Computed values

* CsZnSb (P63/mmc): DFT (PBEsol) (remark: without LO-TO splitting) top optical phonon 202 cm⁻¹